First-principles data

FePd on amorphous ZrO2 was studied in r2SCAN meta-GGA (remark: a learned potential made the glass; this method failed a lab check: effective work function on HfO₂), where its effective work function equals 4.59 eV.
R-3m NiCl2(0001) on R-3m TlSbTe2(0001) was studied in r2SCAN+rVV10 with HSE06 band edges, where its valence offset (film less substrate) equals -3.33 eV and its conduction offset (film less substrate) equals 0.794 eV.
monolayer GeSe on Co(0001) was studied in r2SCAN+rVV10 with HSE06 band edges (remark: the sheet didn't stay whole; this method failed a lab check: a barrier's change between two contacts, against spectra), where its electron barrier equals 0.972 eV and its hole barrier equals 0.898 eV.
P213 CoSi(100) on I-42m Ag2BaGeS4(001) was studied in r2SCAN+rVV10 with HSE06 band edges (remark: this method failed a lab check: a barrier's change between two metals on one substrate), where its electron barrier equals 0.513 eV and its hole barrier equals 1.11 eV.
titanium aluminium carbide 312 MAX phase was studied in r2SCAN+rVV10, where its magnetic moment equals 0.00 μB per atom.
Within r2SCAN+rVV10 with HSE06 band edges, cubic GeTe(100) on a Dy₂O₃(110) substrate (remark: 4f levels left out) is found to have a valence offset (film less substrate) of 3.56 eV and a conduction offset (film less substrate) of -1.65 eV.
Within r2SCAN+rVV10 with HSE06 band edges, cubic CdS(110) on a Mg₃Sb₂(101̄1) substrate is found to have a valence offset (film less substrate) of -1.73 eV and a conduction offset (film less substrate) of -0.137 eV.
LaNbO₄(110) on a TiNb₃O₆(112̄0) substrate, coincidence cell 2 was studied in r2SCAN+rVV10 with HSE06 band edges, where its valence offset (film less substrate) equals -1.28 eV and its conduction offset (film less substrate) equals 2.64 eV.